Computed values

According to vdW-DF2, (benzene)(1,3-cyclohexadiene)ruthenium adsorbed on bare W(110) (intact molecule, surface coverage 0.88 nm^-2) (remark: partly dissociated, with a bond stretched by over 18%) has a shortest bond from adsorbate Ru to surface W of 2.68 Å.